Calculated properties

Compound	Symmetry	Case	Method	Remark	Atomic volume [Å³/atom]
BaSrCo4P8	P4/mmm	+3% biaxial strain in the (001) plane	SevenNet-l3i5 (machine-learned potential)	-	18
PtNiPb2O6 (platinum nickel lead oxide)	R3, rhombohedral	-	PBEsol	doubtful	12
Li2CaZrAs4	P4mm	+0.75% biaxial strain in the (110) plane	optB88-vdW	-	20
Ti-Mo-Co compound TiMoCo6	P4/mmm, tetragonal	33% unlike-species pairs, P4/mmm ordering	SevenNet-0 (machine-learned potential)	-	12
Ta-Nb-Co compound TaNbCo4	P-3m1, trigonal	-	PET-OMat-S (machine-learned potential)	-	13
Rh-Ni-Ag-Al compound Rh2NiAgAl4	Amm2, orthorhombic	10 GPa	PET-OMAD-S (machine-learned potential)	-	13
In5AlAs6	P3m1	-	PBEsol	-	27
LiNbRuSi (lithium niobium ruthenium silicide)	F-43m, cubic	-	PBEsol	-	13